Formula & Symmetry & Case & Theory & Remark & Electron effective mass [mₑ] \\
\hline
ZrHf2TiO8 & C222 & - & LDA+U & - & 0.84 \\
HfS3 & P21/m & sheet, 1 layer & PBE+D3(BJ) & - & 0.42 \\
CsKSe3 & Cm & - & r2SCAN & - & 0.45 \\
MgPbTi2O6 & I4mm & - & LDA & doubtful & 0.83 \\
HfZrTiGeO8 & P222 & - & PBEsol+U & - & 2.22 \\
Rb2NaAgTi2O6 & C2 & - & LDA+U & - & 0.86 \\
Cd3Ga2GeO8 & Cm & - & LDA & - & 0.19 \\
LiBiO3 & R-3 & - & rSCAN & - & 0.38 \\
ordered In0.5Ga0.5Se & P6_3mc & - & optB88-vdW & - & 0.07 \\
P-aurous bromide & - & two-dimensional crystal, 3 layers & LDA & - & 0.71 \\
Ga2TeSe & P3m1 & - & r2SCAN & - & 0.12 \\
In2Al4As3P3 & P3m1 & - & PBEsol & - & 0.40 \\
Ga4TeSe2S & Cm & - & r2SCAN+D3(BJ) & doubtful & 0.18 \\
Cu3AgBr4 & P-43m & - & PBEsol & - & 0.11 \\
In2ScAlO6 & R3 & - & PBE & - & 0.33 \\
HgSbSe3 & - & two-dimensional crystal & GLLB-SC & - & 0.18 \\
In4AlGaP3As3 & Cm & - & r2SCAN & - & 0.07 \\
ordered InSe0.5S0.5 & R3m & two-dimensional crystal, 2 layers & PBE+D3 & - & 0.19 \\
SnO2 & P63mc & sheet, 1 layer & LDA & - & 0.35 \\
ordered Sb2Se1.5S1.5 & Pmn2_1 & - & LDA & - & 0.48 \\
Sc4AlInN6 & C2/m & - & PW91 & - & 0.40 \\
potassium germanium triiodide & R3m & - & LDA+SOC & - & 0.26 \\
CdZn3O4 & Amm2 & - & LDA & - & 0.12 \\
Y2AsPO8 & I-4m2 & - & r2SCAN & - & 0.64 \\